formula, method, valence band discontinuity ΔEv (positive if higher in the film) [eV], conduction band discontinuity ΔEc (positive if higher in the film) [eV]
orthorhombic Na2S5(011)/orthorhombic YAlO3(100) junction, r²SCAN+rVV10 with HSE06 band edges, 1.71, -2.86
monoclinic HgCdO2(100)/tetragonal RbN3(100) junction, r²SCAN+rVV10 with HSE06 band edges, 0.14, -3.57